Simulation summary

compound; space group; case; functional; computed E_g [eV]
In6P3As2Sb; P3m1; -1% biaxial strain in the (0001) plane; PW91; 0.00